PBEsol run on Be12Fe [I4/mmm], Ti substituting for Fe, 1 in 4 finished: unit cell dimension a = 7.158 Å, length of lattice vector c = 4.099 Å, avg. dopant–NN distance (20 neighbors) = 2.618 Å, ΔV/V (per-atom volumes) = 2.333 %
r2SCAN run on Sc2ZrAlC [P4/mmm] finished: unit cell dimension a = 4.471 Å, length of lattice vector c = 4.551 Å
r2SCAN run on MgLaSn [P-62m, No. 189] finished: unit cell dimension a = 7.966 Å, length of lattice vector c = 4.675 Å
PBEsol run on MnSbTe, sheet finished: unit cell dimension a = 3.366 Å, separation of the outermost nuclei along the surface normal = 3.621 Å
r2SCAN run on aluminum chloride (AlCl3), substitutional zinc on the aluminum site in a sheet, substituted fraction x = 1/8 finished: unit cell dimension a = 5.985 Å, separation of the outermost nuclei along the surface normal = 2.720 Å, avg. dopant–NN distance (6 neighbors) = 2.421 Å, ΔA_atom/A_atom = 0.765 %
r2SCAN run on Li2ClBr [P-4m2, No. 115] finished: unit cell dimension a = 3.990 Å, length of lattice vector c = 5.635 Å
r2SCAN run on Hf2Ge [I4/mcm, No. 140], substitutional indium on the germanium site, substituted fraction x = 1/8 finished: unit cell dimension a = 6.651 Å, length of lattice vector c = 5.310 Å, avg. dopant–NN distance (10 neighbors) = 2.857 Å, ΔV/V (per-atom volumes) = 2.000 %
r2SCAN run on Fe8Co5Ni3 [P4mm, No. 99], substitutional ruthenium on the iron site (site 8 of 8), with 12.5% ruthenium finished: unit cell dimension a = 2.847 Å, length of lattice vector c = 22.94 Å, avg. dopant–NN distance (14 neighbors) = 2.727 Å, ΔV/V (per-atom volumes) = 1.422 %
r2SCAN run on Ag3In [C2/m, No. 12], substitutional gallium on the indium site, substituted fraction x = 1/8 finished: unit cell dimension a = 5.893 Å, lattice parameter b = 5.893 Å, length of lattice vector c = 8.863 Å, avg. dopant–NN distance (12 neighbors) = 2.910 Å, ΔV/V (per-atom volumes) = -0.927 %
r2SCAN+D3(BJ) run on Ga6Se5S [P3m1, No. 156], substitutional mercury on the gallium site (site 4 of 6), substituted fraction x = 1/24 finished: unit cell dimension a = 3.749 Å, length of lattice vector c = 23.67 Å, avg. dopant–NN distance (4 neighbors) = 2.554 Å, ΔV/V (per-atom volumes) = -0.022 %
r2SCAN run on Sc4As3S [Cmmm, No. 65] finished: unit cell dimension a = 7.659 Å, lattice parameter b = 10.82 Å, length of lattice vector c = 3.828 Å
r2SCAN run on MgIn2GeN4 [I-42m, No. 121], substitutional zinc on the magnesium site, substituted fraction x = 1/4 finished: unit cell dimension a = 4.822 Å, length of lattice vector c = 9.321 Å, avg. dopant–NN distance (4 neighbors) = 2.100 Å, ΔV/V (per-atom volumes) = -0.389 %
r2SCAN run on VTe4 [Cccm, No. 66] finished: unit cell dimension a = 9.179 Å, lattice parameter b = 9.179 Å, length of lattice vector c = 6.861 Å
r2SCAN+D3(BJ) run on 2Ha-tantalum diselenide, substitutional aluminum on the tantalum site, substituted fraction x = 1/8 finished: unit cell dimension a = 3.460 Å, length of lattice vector c = 12.99 Å, avg. dopant–NN distance (6 neighbors) = 2.597 Å, ΔV/V (per-atom volumes) = 0.809 %
r2SCAN run on indium germanate (In2Ge2O7) [I41/amd, No. 141], substitutional tellurium on the indium site, substituted fraction x = 1/8 finished: unit cell dimension a = 6.955 Å, length of lattice vector c = 9.847 Å, avg. dopant–NN distance (2 neighbors) = 2.080 Å, ΔV/V (per-atom volumes) = 2.648 %
PBEsol run on Chevrel-phase NpMo6Se8, substitutional vanadium on the molybdenum site, substituted fraction x = 1/12 finished: unit cell dimension a = 9.215 Å, length of lattice vector c = 11.85 Å, avg. dopant–NN distance (9 neighbors) = 2.606 Å, ΔV/V (per-atom volumes) = -0.635 %
r2SCAN run on Ti3Ga5 [Pmmm, No. 47] finished: unit cell dimension a = 3.830 Å, lattice parameter b = 3.992 Å, length of lattice vector c = 8.083 Å
r2SCAN run on FrPbF3 [Pm-3m, No. 221] finished: unit cell dimension a = 4.854 Å
PBEsol run on Fe12NiCo2Pt [Pmmm, No. 47] finished: unit cell dimension a = 5.673 Å, lattice parameter b = 5.679 Å, length of lattice vector c = 5.679 Å
r2SCAN run on TaNiCuZn [F-43m], Au substituting for Zn, 1 in 8 finished: unit cell dimension a = 5.961 Å, avg. dopant–NN distance (8 neighbors) = 2.649 Å, ΔV/V (per-atom volumes) = 0.815 %
r2SCAN run on ZnIr2Se4 [I41/amd, No. 141], substitutional sulfur on the selenium site, substituted fraction x = 1/16 finished: unit cell dimension a = 7.407 Å, length of lattice vector c = 10.48 Å, avg. dopant–NN distance (4 neighbors) = 2.411 Å, ΔV/V (per-atom volumes) = -0.920 %
r2SCAN+rVV10 run on CdI2-type hafnium disulfide, substitutional platinum on the hafnium site, substituted fraction x = 1/9 finished: unit cell dimension a = 3.605 Å, length of lattice vector c = 5.888 Å, avg. dopant–NN distance (6 neighbors) = 2.434 Å, ΔV/V (per-atom volumes) = -1.276 %
r2SCAN run on HfCoSi [Pnma, No. 62], substitutional scandium on the hafnium site, substituted fraction x = 1/8 finished: unit cell dimension a = 6.366 Å, lattice parameter b = 3.834 Å, length of lattice vector c = 7.002 Å, avg. dopant–NN distance (16 neighbors) = 2.963 Å, ΔV/V (per-atom volumes) = 0.176 %
r2SCAN run on BaZn2Al [R-3m] finished: unit cell dimension a = 4.417 Å, length of lattice vector c = 17.82 Å, density ρ = 4.882 g/cc, nearest-neighbor distance averaged over all atoms = 2.833 Å, separation of the closest pair of atoms = 2.607 Å